Simulation summary

At the DFT-HSE06 level, Lu₄GaNbO₁₀ (lutetium gallium niobium oxide) [Cc, No. 9] shows a calculated energy band gap of 5.0 eV. At the DFT-PBE level, Ge1 Hf2 O6 Sn1 [P4/mmm, No. 123] (at 2 GPa) shows a calculated energy band gap of 1.6 eV. At the rVV10 level, C7 Ge1 Pb2 Si6 [P3m1, No. 156] (-1.2% biaxial strain in the (0001) plane) shows a calculated energy band gap of 0.0 eV. According to DFT-PBEsol, ordered Hf₀.₅Ti₀.₅Ge [Cmmm, No. 65] (on the lattice of HfTiSi2) has a calculated energy band gap of 0.0 eV. According to PBE+D3(BJ), PtSn2S6 [P-3m1] has a calculated energy band gap of 0.6 eV. At the LAK level, intermetallic Mg₇V [I4/mmm, No. 139] (+2.4% biaxial strain in the (110) plane) shows a calculated energy band gap of 0.0 eV. At the DFT-PBEsol level, ordered Sn₀.₂₅Si₀.₇₅ [P4̄m2, No. 115] (on the lattice of Si3Ge) shows a calculated energy band gap of 0.0 eV. At the DFT-r2SCAN level, intermetallic PdNi [Pmmn, No. 59] (spins ferromagnetic) shows a calculated energy band gap of 0.0 eV. According to GW (G0W0@PBEsol), Ge1 O8 Sn2 Zr1 [Cmm2, No. 35] has a calculated energy band gap of 3.5 eV. According to DFT (LDA), Pb2 S3 Se1 Zn2 [P3m1, No. 156] has a calculated energy band gap of 0.6 eV. At the r2SCAN+rVV10 level, bismuth oxyselenide [I4/mmm, No. 139] shows a calculated energy band gap of 0.7 eV. According to DFT-r2SCAN, ordered In₀.₂Ga₀.₈N [R3m, No. 160] (+3% biaxial strain in the (0001) plane, other dimensions held) has a calculated energy band gap of 1.0 eV. When In0.2Ga0.8N (alloy, P63mc) is measured, the band gap is 2.4 eV (film, 298 K, n-type, corrected for Fermi energy using interpolated electron mass, resonant Raman scattering). According to HSE06@PBE, Ba₂HfZrO₆ (barium hafnium zirconium oxide) [P4/mmm, No. 123] (-1.5% uniaxial strain along [110], other dimensions held) has a calculated energy band gap of 5.1 eV. According to TPSS, Sr₂TiMnS₆ (strontium titanium manganese sulfide) [Fm3̄m, No. 225] has a calculated energy band gap of 0.0 eV. According to DFT-PBEsol, Co3 Ni1 Pb1 Si1 [P3m1, No. 156] has a calculated energy band gap of 0.0 eV. According to DFT-HSE06, boron nitride [Fmm2, No. 42] (-1.2% uniaxial strain along [100]) has a calculated energy band gap of 4.6 eV. Measurements on unstrained BN (hexagonal, P63/mmc) find a band gap of 6.4 eV (approximate). At the WC level, intermetallic FeCoPtNi [Pmmm, No. 47] (at 4.5 GPa) shows a calculated energy band gap of 0.0 eV. According to DFT-PBE, a sheet of S1 Se5 Sn3 (+1% biaxial strain in its plane) has a calculated energy band gap of 0.9 eV. At the HSE06@PBE level, YInGaN3 [C2/m] shows a calculated energy band gap of 1.5 eV. At the DFT-HSE06 level, indium monosulfide [P6₃mc, No. 186] shows a calculated energy band gap of 1.6 eV. In experiments on InS (β, orthorhombic, Pnnm), the band gap is 2.07 eV (indirect). At the DFT-r2SCAN level, CaAu₂O₄ (calcium gold oxide) [I4₁/a, No. 88] shows a calculated energy band gap of 2.0 eV. According to HSE06@PBE, SrPbHf₂O₆ (strontium lead hafnium oxide) [P4/mmm, No. 123] has a calculated energy band gap of 4.7 eV. According to PBEsol+D3(BJ), ZnIn2GeO6 [P-6m2] has a calculated energy band gap of 0.0 eV. At the DFT-PBEsol level, wurtzite zinc(II) selenide [P6₃mc, No. 186] shows a calculated energy band gap of 1.3 eV. Experiment gives ZnSe (P63mc) a band gap of 2.8 eV (wurtzite, 0 K, direct).